Computed values

compound & symmetry & system & method & remark & result \\
\hline
reaction N2H4* → NH2NH* + H* on Ru(0001) precovered with 0.6 cymene per nm² & - & 1.59 nm² cell, cymene: p-cymene & harmonic transition-state theory on rev-vdW-DF2 & this method missed its lab check on clean surfaces' barriers; any barrier to entering the layer is left out & log10 of the reaction probability per collision from the gas (300 °C, if the layer doesn't block it) 0.0 \\
interstitial O at the asymmetric 33.6° grain boundary (-2 -13 5)/(-3 -3 2) (Σ33) in bcc Mo & - & site ranked 37 of 90 from the most stable by a learned potential, 0.72 solute atoms per nm² & RPBE & not checked against measurements & segregation energy from its most stable site in bulk Mo (negative if bound) -1.73 eV \\
gaseous InMe(PH3) & - & name: methyl(phosphine)indium & B2GP-PLYP-D3(BJ)//ωB97X-D3(BJ) & not checked against measurements; more diffuse functions might bind the anion more & adiabatic electron affinity 0.02 eV; anion vertical detachment energy 0.08 eV \\
P42/nmc-phase HfO2 with 6.25% Y cation substitution, charge-compensated by vacancies on 1.56% of O sites, plus uncompensated vacancies on another 3.12% of O sites & - & zero stress, one Hf30Y2O61 special quasirandom structure (SQS) & LDA & not checked against measurements; the cell is held, and may deform if free & mean optical permittivity 5.58 \\
underdense amorphous InGaZnO4 of density 5.24 g/cm³ & - & O atom (bonded to 2 In and 1 Zn at 2.00 to 2.18 Å), pristine structure from quench run 2 & r²SCAN & such values missed their lab check; a learned potential made the glass & quadrupole coupling C_Q of ¹⁷O 5.67 MHz; field-gradient asymmetry η 0.05 \\
indium phosphide & - & Cl at the P position, most favourable atomic arrangement for each defect charge & HSE06 & - & isotropic principal value of the elastic dipole (positive if it expands the crystal) (charge +2, Fermi level at the valence band top) 6.8 eV \\
bare copper(111) & - & reaction HfCp2Me2 → C12H15Hf* + H* (by C-H scission; HfCp2Me2 = bis(cyclopentadienyl)dimethylhafnium), 10 Pa gas pressure, 0.88 nm² cell & transition-state theory on r²SCAN+rVV10 & this method missed its lab check on sticking probabilities; assumes that the H is carried off; with estimated vibrations & log10 of the net rate per site in s⁻¹, ignoring competing reactions (150 °C) -4.8; log10 of the net rate per site in s⁻¹, ignoring competing reactions (250 °C) -4.3; log10 of the net rate per site in s⁻¹, ignoring competing reactions (350 °C) -3.9; log10 of the net rate per site in s⁻¹, ignoring competing reactions (450 °C) -3.6 \\
polar orthorhombic (Pca21) Hf0.5Zr0.5O2 with Sc on 6.25% of the cation sites and compensating vacancies on 1.56% of the O sites & - & stress-free, one quasi-random Hf15Zr15Sc2O63 cell, single domain, axis 1 the long one and 3 along the polarization as counted from fluorite & r²SCAN+rVV10 & not checked against measurements & piezoelectric constant e33 -1.32 C/m²; piezoelectric constant e31 -1.31 C/m²; piezoelectric constant e32 -1.51 C/m²; piezoelectric constant e15 -0.19 C/m²; piezoelectric constant e24 0.67 C/m² \\
gas-phase dissociation AlH(iPr)⁺ → AlH + iPr⁺ & - & - & ωB97M-V//ωB97X-D3(BJ) & not checked against measurements & dissociation energy at 0 K 2.31 eV \\
amorphous Ga-Zn-O with Ga:Zn = 1:5 & - & O atom (bonded to 1 Ga and 3 Zn; 3.58 Å from the defect) at an O vacancy (charge 0; the missing O was bonded to 1 Ga and 2 Zn; nearest metals Ga at 1.6 Å, Zn at 1.6 Å, Zn at 1.7 Å, Zn at 3.2 Å and Ga at 3.3 Å) & LAK on r²SCAN geometries & such values missed their lab check; a learned potential made the glass & quadrupole coupling C_Q of ¹⁷O 3.81 MHz \\
tantalum hemicarbide & #164 & Si interstitial migration & RPBE on r²SCAN geometries & not checked against measurements & migration barrier (along [001]) 3.28 eV; upper bound on the migration barrier (in all three dimensions) 3.33 eV; solution energy at the highest saddle (against bulk Si) 7.02 eV; energy of the true interstitial above the lowest form, where it takes a host atom's site 0.07 eV; migration barrier as a true interstitial, never resting on a host atom's site 3.26 eV \\
hydrogen interstitial defect in a-Ga-Zn-O, Ga/Zn = 1/2 & - & model 7 (156 atoms/cell) & r²SCAN & a learned potential made the glass; not checked against measurements & mean energy over all O sites, relative to the most stable form found (charge +1) 0.97 eV; standard deviation of the energy over all O sites (charge +1) 0.39 eV \\
gas-phase dissociative electron attachment e⁻ + ZnMeBr → ZnBr + CH3⁻ & - & - & B2GP-PLYP-D3(BJ)//ωB97X-D3(BJ) & not checked against measurements & thermochemical threshold energy at 0 K 3.11 eV \\
[Zn(C2H2N3)(H2O)5]⁺(aq) & - & octahedral, singlet, ligand bound by 1 ring N; ligand, in any protonation state: 1,2,3-triazole & ωB97M-V/SMD//B3LYP-D4 with no outer waters & - & intrinsic atomic orbital charge on Zn 1.56 e; intrinsic atomic orbital charge on the 1,2,3-triazole ligand -0.77 e; mean intrinsic atomic orbital charge per water ligand 0.04 e; intrinsic atomic orbital charge on the most positive H 0.437 e \\
benzaldehyde adsorbed on Si0.5Ge0.5(100)-(2×1), with one H on each dimer atom & - & coverage 0.82 per nm², reacted: C7H7O (with H from the surface, on Si) & rev-vdW-DF2//r²SCAN+rVV10 & not checked against measurements; one random arrangement of the alloy; other products may be lower & reactive adsorption energy from the gas (negative if exothermic) -1.61 eV \\
O vacancy near the amorphous Al2O3/amorphous SiO2 interface & - & layer: amorphous Al2O3, distance from interface 2: 1.2 Å, bonded atoms: 2 Al & TASK & one site in one model; includes a wider rearrangement of the stack; not converged with the cell's size; a lower structure may be missing; the same calculation in HSE06 missed its lab check & transition level above valence band of amorphous Al2O3 (+2/0) 2.09 eV \\
gas-phase dissociative electron attachment e⁻ + Ga(NEtMe)3 → Ga(NEtMe)2 + NEtMe⁻ & - & - & B2GP-PLYP-D3(BJ)//ωB97X-D3(BJ) & not checked against measurements & thermochemical threshold energy at 0 K 2.62 eV \\
Ca2Rh5B4 & #69 & structure optimized with r2SCAN, axes chosen so that c > b > a & r²SCAN + SOC + Boltzmann transport with a constant mean free path & not checked against measurements & transverse orbital magnetoresistance Δρ/ρ (averaged over three axes, with field times mean free path at 100 T nm) 1.4 %; transverse orbital magnetoresistance Δρ/ρ (averaged over three axes, with field times mean free path at 1000 T nm) 37 %; longitudinal orbital magnetoresistance Δρ/ρ (averaged over three axes, with field times mean free path at 100 T nm) 0.70 %; longitudinal orbital magnetoresistance Δρ/ρ (averaged over three axes, with field times mean free path at 1000 T nm) 17 % \\
a-TiO2 with a surface OH coverage of 4.1 per nm² & - & reaction [C4H9O3P]H* + Ru(EtCp)2 → [C4H9O3P]Ru(EtCp)* + EtCpH (Ru(EtCp)2 = bis(ethylcyclopentadienyl)ruthenium) at a full inhibitor layer of butylphosphonic acid (bound by BuPO3H2 + OH* → PC4H10O3* + H2O; 3.4 per nm²), 10 Pa gas pressure, 1.46 nm² cell & transition-state theory on optB88-vdW//r²SCAN+rVV10 & not checked against measurements; one patch of a glass that a learned potential made; with estimated vibrations & Arrhenius activation energy of the reaction from the adsorbed state (250 °C) 2.64 eV; log10 of the rate constant of the reaction from the adsorbed state in s⁻¹ (250 °C) -12.7; log10 of the reverse rate constant in s⁻¹ (250 °C) -1.0; Arrhenius activation energy of desorption of the gaseous product (250 °C) 1.46 eV; log10 of the rate constant of desorption of the gaseous product in s⁻¹ (250 °C) 2.0; log10 of the reaction probability per collision (250 °C) -20.6 \\
3-layer stack of InSe in AbbA CaaC AccA stacking & - & stacking listed bottom to top, anions in uppercase & rev-vdW-DF2 & not checked against measurements & valence band maximum relative to the vacuum above -5.713 eV; conduction band minimum relative to the vacuum above -4.976 eV \\
monoclinic HfO2 & P21/c & Zr on Hf's site next to a vacancy of O, on the O site with 4 Hf neighbours at a mean 2.20 Å, net spin 1 μB at charge -1 and 0 μB at charge -2 & r²SCAN & the spin is unsure; one charge would lose its carrier to a band; such values missed their lab check & relaxation energy (charge -1, from the geometry of charge -2) 0.57 eV; Huang Rhys factor (charge -1, from the geometry of charge -2) 13; effective phonon energy (charge -1, along the -1/-2 configuration coordinate) 29 meV; relaxation energy (charge -2, from the geometry of charge -1) 0.45 eV; Huang Rhys factor (charge -2, from the geometry of charge -1) 10; effective phonon energy (charge -2, along the -1/-2 configuration coordinate) 26 meV \\
adsorbate-free Si(100) reconstructed p(2×2) with buckled dimers & - & reaction Ti(NMe2)4 → Ti(NMe2)3* + NMe2* (dissociative adsorption), cell cross-section 1.18 nm² parallel to the surface & RPBE//r²SCAN+rVV10 & r2SCAN+rVV10 missed its lab check on barriers; a lower path may exist; crowded by its periodic images & activation barrier (from the adsorbed state) 0.21 eV; transition-state energy (relative to the separated reactants) -0.55 eV; reverse barrier 0.47 eV \\
*CH3CHOH → *CH3COH + *H over Rh(111) & - & - & RPBE//rev-vdW-DF2 & - & activation barrier from the adsorbed reactant 0.50 eV \\
HF surface species on a CoSi2(111) slab with silicon termination & - & - & RPBE//rev-vdW-DF2 & the same calculation in rev-vdW-DF2 missed its lab check on binding energies & harmonic free energy of adsorption at 10 Pa (200 °C) 0.84 eV; harmonic free energy of adsorption at 10 Pa (300 °C) 1.03 eV; harmonic free energy of adsorption at 10 Pa (400 °C) 1.21 eV \\
gaseous OsH4 & - & name: osmium tetrahydride & binary-encounter-Bethe (BEB) theory on Hartree-Fock orbitals with an ωB97M-V threshold & not checked against measurements; Hartree-Fock's electronic state may differ from DFT's & electron-impact ionization rate coefficient (Maxwellian electrons, kT = 2 eV) 3.4e-16 m³/s; electron-impact ionization rate coefficient (Maxwellian electrons, kT = 3 eV) 2.4e-15 m³/s; electron-impact ionization rate coefficient (Maxwellian electrons, kT = 5 eV) 1.4e-14 m³/s; electron-impact ionization rate coefficient (Maxwellian electrons, kT = 10 eV) 6.5e-14 m³/s \\
the gas-phase dissociative electron attachment e⁻ + Hf(NHMe)(OMe)3 → Hf(NHMe)(OMe)2 + OCH3⁻ & - & - & B2GP-PLYP-D3(BJ)//ωB97X-D3(BJ) & not checked against measurements & thermochemical threshold energy at 0 K 3.68 eV \\
(111) face of TiN with a full O adlayer, one-third H-capped, occupying the positions of the missing next N layer & - & N atom (in a molecule with no bond to the surface; bonded to H and 3 C; donating an H bond to O) of intact adsorbed NMe3, 1.08 nm⁻² coverage & r²SCAN ΔSCF on r²SCAN+rVV10 geometries & its lab check passed, but had no case like this; an idealized termination; the hole is probably overscreened in this small cell; a charge-transfer final state, so the main line may lie higher & core-level N 1s binding energy (from the Fermi level, calibrated to one measured line) 402.74 eV; core-level N 1s binding-energy shift (relative to the substrate's own line) 5.53 eV; final-state (screening) part of the N 1s shift (relative to the substrate's own line) 2.51 eV \\
splitting of chemisorbed or physisorbed CH3NCH into CH3N* + CH* on aluminum-terminated θ-CuAl2(001) & - & - & rev-vdW-DF2 & this method missed its lab check & activation barrier from the adsorbed reactant 1.10 eV \\
TiP-type zirconium monoarsenide & #194 & structure optimized with r2SCAN & PBEsol & - & ballistic conductance per area (across the (0001) plane) 0.215 ×10¹⁵ S/m²; ballistic conductance per area (across the (10-10) plane) 0.284 ×10¹⁵ S/m²; ballistic conductance per area (across the (11-20) plane) 0.289 ×10¹⁵ S/m²; ballistic conductance per area (across the (10-11) plane) 0.281 ×10¹⁵ S/m² \\
H3O⁺-assisted Si–O bond cleavage by HF in the low-k organosilicate cluster model Si(CH3)2(OH)-OSiH3 in aqueous solution & - & microsolvated by 3 additional H2O, c(preassociated etchant) = 1 mol/L, direct path without an adduct & LC-ωPBE-D3(BJ)/SMD//B3LYP-D4 & this method missed its lab check; the change with temperature is unreliable & log10 of the Eyring rate per bond in s⁻¹ (80 °C, 1 mol/L of preassociated etchant) -1.2 \\
Si(nPr)(OMe)3 adsorbed on α-cristobalite SiO2(101) with 4.9 single silanols per nm² & - & coverage 0.61 per nm², intact & r²SCAN+rVV10 & - & net Bader charge on the adsorbate 0.06 e; vacuum level shift on adsorption -0.83 eV \\
a 4-atom Ru cluster on bare β-Mo2N(001) & - & lowest form found, unreacted with the surface & r²SCAN+rVV10 & this method missed its lab check; rests on an intact structure that is metastable against reacting with the surface; the slab's magnetism may be an artefact & binding energy per atom against isolated adatoms (positive if bound) 0.29 eV; energy to detach one atom as an isolated adatom 0.71 eV; energy per atom relative to the bulk metal 1.33 eV; binding energy per atom against free atoms (positive if bound) 5.34 eV; energy to split into adsorbed clusters of 2 and 2 atoms 1.46 eV \\